First-principles data

Compound	Symmetry	Functional	Result
Zr4RhIr	I422	r²SCAN	volume-normalised absorption cross-section of a small spherical particle in water over 400–700 nm 14 μm²/μm³; volume-normalised absorption cross-section of a small spherical particle in water over 700–1350 nm 4.9 μm²/μm³
tetragonal Ga2CoTi2	I41/amd	r²SCAN	Curie temp. 54 K; magnetic transition temperature (MFA) 67 K; paramagnetic Curie–Weiss temperature 67 K; magnon bandwidth W 194 meV
monoclinic V2RhSe4	C2/m	r²SCAN	plasma energy 1.58 eV; r.m.s. Fermi speed 2.03 ×10⁵ m/s; product of electrical resistivity ρ and carrier mean free path λ 42.8 ×10⁻¹⁶ Ω m²; smallest intraband plasma frequency 1.41 eV; highest plasma frequency ω_p in any direction 1.69 eV; figure of merit ρλ along the optimal transport axis 38.6 ×10⁻¹⁶ Ω m²
tetragonal Sn2Ga4CoLa2	I4/mmm	r²SCAN	N(E_F) 0.39 per eV per atom
Ca2Ni4ZnSb3	P-4m2	r²SCAN	unscreened Drude plasma energy 4.09 eV; minimum unscreened plasma energy over polarizations 3.33 eV; lowest plasmon frequency 14.63 eV; Q_LSP (−ε′/ε″) at 633 nm 0.26; solar absorptivity of the opaque material 43 %; visible transmittance T_vis at a film thickness of 10 nm 39 %
orthorhombic Fe4Co4Sr8O23	Imm2	r2SCAN+U	ΔE_f -2.10 eV/atom
hexagonal Bi3Sr10Sb3	P-62m	r2SCAN+rVV10	mean Bader atomic volume of strontium 23.5 Å^3; mean Bader atomic volume of bismuth 57.3 Å^3; mean Bader atomic volume of antimony 56.2 Å^3
monoclinic Al2Zn2Au3	C2/m	r²SCAN	ΔE_f -0.31 eV/atom